Al2O3(0001) (α phase, clean surface), surface Al atom (bonded to 3 O, and to N of the adsorbate; 0.4 Å above the adsorbate-free surface's top heavy atom; Al-O 1.72 to 1.73 Å, Al-adsorbate N 1.99 Å) beside intact adsorbed Ta(NMe2)5, coverage 0.73 per nm² / PBEsol ΔSCF on r2SCAN+rVV10 geometries (remark: its lab check passed, but had no case like this; partly dissociated, with a bond stretched by over 18%; its calibration, in a metal, may not carry over; at best metastable, as a reacted form is lower) / Al 2p3/2 core ionization energy (relative to the vacuum level of the surface with no adsorbate, calibrated using one experimental peak) 77.91 eV
amorphous SiO2 with 4.1 OH per nm², Al atom (bonded to 3 O of the surface) of the adsorbed product of the step O-H* + (O)2AlMe* → (O)3Al* + CH4 (earlier: AlMe3 monomer binds at O-H and loses Me as CH4, then the grafted group loses Me as CH4 to another O-H), coverage 0.69 per nm² / HSE06 ΔSCF on r2SCAN+rVV10 geometries (remark: its lab check passed, but had no case like this; one small patch, and a learned potential made the glass; the surface is metastable, as it has a lower form; its calibration, in a metal, may not carry over; the product may have lower forms) / Al 2p3/2 core ionization energy (relative to the vacuum level of the surface with no adsorbate, calibrated using one experimental peak) 81.73 eV
W(110) (clean surface), Al atom (bonded to O and 2 C, and to 2 W of the surface) of intact adsorbed AlMe2(OiPr), coverage 0.88 per nm² / RPBE ΔSCF on r2SCAN+rVV10 geometries (remark: its lab check passed, but had no case like this; its calibration, in a metal, may not carry over; at best metastable, as a reacted form is lower) / Al 2p3/2 core-level binding energy (CLBE, Fermi-level reference, aligned to one measured peak) 72.76 eV
Ir(111) (clean surface), Al atom (in C2H6Al; bonded to 2 C, and to 3 Ir of the surface) of the adsorbed product of the step AlHMe2 → AlMe2* + H*, coverage 0.98 per nm² / r2SCAN ΔSCF on r2SCAN+rVV10 geometries (remark: its lab check passed, but had no case like this; its calibration, in a metal, may not carry over; the product may have lower forms) / Al 2p3/2 core-level binding energy (CLBE, Fermi-level reference, aligned to one measured peak) 72.57 eV
Al(111) (clean surface), surface Al atom (bonded to 9 Al, and to N of the adsorbate; 0.1 Å above the adsorbate-free surface's top heavy atom; one of 2 alike) beside the adsorbed product of the step NH3 → NH2* + H* (NH3 dissociates at a bond to H), coverage 0.91 per nm² / PBEsol ΔSCF on r2SCAN+rVV10 geometries (remark: its lab check passed, but had no case like this; the product may have lower forms) / Al 2p3/2 core-level binding energy (CLBE, Fermi-level reference, aligned to one measured peak) 73.05 eV / Al 2p3/2 BE shift from the substrate signal 0.41 eV
clean RuAl(110) surface, surface Al atom (bonded to 6 Ru and 3 Al, and to Ni of the adsorbate; 0.1 Å below the adsorbate-free surface's top heavy atom; one of 2 alike) beside intact adsorbed NiCp2, coverage 1.00 per nm² / PBEsol ΔSCF on r2SCAN+rVV10 geometries (remark: its lab check passed, but had no case like this; partly dissociated, with a bond stretched by over 18%; its calibration, in a metal, may not carry over) / Al 2p3/2 core-level binding energy (CLBE, Fermi-level reference, aligned to one measured peak) 71.71 eV
clean AlN(10-10) surface, surface Al atom (bonded to 3 N, and to Cl of the adsorbate; level with the adsorbate-free surface's top heavy atom; Al-N 1.78 to 1.90 Å, Al-adsorbate Cl 2.29 Å; one of 2 alike) beside intact adsorbed TaCl5, coverage 1.08 per nm² / HSE06 ΔSCF on r2SCAN+rVV10 geometries (remark: its lab check passed, but had no case like this; partly dissociated, with a bond stretched by over 18%; its calibration, in a metal, may not carry over; at best metastable, as a reacted form is lower) / Al 2p3/2 core ionization energy (relative to the vacuum level of the surface with no adsorbate, calibrated using one experimental peak) 77.80 eV
bare Cu(111), Al atom (bonded to 3 H and N, and to 3 Cu of the surface) of intact adsorbed AlH3(NEtMe2), coverage 1.14 per nm² / r2SCAN ΔSCF on r2SCAN+rVV10 geometries (remark: its lab check passed, but had no case like this; its calibration, in a metal, may not carry over; at best metastable, as a reacted form is lower) / Al 2p3/2 core-level binding energy (CLBE, Fermi-level reference, aligned to one measured peak) 73.31 eV
hydroxyl-covered anatase TiO2(001) with a terminal OH density of 4.7 × 10¹⁴ cm⁻², Al atom (in C2H6Al; bonded to 2 C, and to 2 O of the surface) of the adsorbed product of the step O-H* + AlMe3 → O-AlMe2* + CH4, coverage 0.78 per nm² / PBEsol ΔSCF on r2SCAN+rVV10 geometries (remark: its lab check passed, but had no case like this; the real surface's full reconstruction is left out; its calibration, in a metal, may not carry over; the product may have lower forms) / Al 2p3/2 core ionization energy (relative to the vacuum level of the surface with no adsorbate, calibrated using one experimental peak) 78.01 eV
Mo(110) (clean surface), Al atom (in C2H6Al; bonded to 2 C, and to 3 Mo of the surface) of the adsorbed product of the step AlHMe2 → AlMe2* + H*, coverage 0.89 per nm² / r2SCAN ΔSCF on r2SCAN+rVV10 geometries (remark: its lab check passed, but had no case like this; its calibration, in a metal, may not carry over; the product may have lower forms) / Al 2p3/2 core-level binding energy (CLBE, Fermi-level reference, aligned to one measured peak) 72.24 eV
4H-SiC(0001) surface functionalized with one OH at each top-layer Si site, Al atom (bonded to O and 2 C, and to O of the surface) of intact adsorbed AlMe2(OiPr), coverage 1.02 per nm² / r2SCAN ΔSCF on r2SCAN+rVV10 geometries (remark: its lab check passed, but had no case like this; an idealized termination; its calibration, in a metal, may not carry over) / Al 2p3/2 core ionization energy (relative to the vacuum level of the surface with no adsorbate, calibrated using one experimental peak) 77.92 eV
NH2/NH-terminated β-Si3N4(10-10) with 4.5 NH2 nm⁻² and 4.5 NH nm⁻², Al atom (bonded to 3 Cl, and to 2 N of the surface) of intact adsorbed AlCl3, coverage 0.76 per nm² / r2SCAN ΔSCF on r2SCAN+rVV10 geometries (remark: its lab check passed, but had no case like this; its calibration, in a metal, may not carry over) / Al 2p3/2 core ionization energy (relative to the vacuum level of the surface with no adsorbate, calibrated using one experimental peak) 78.81 eV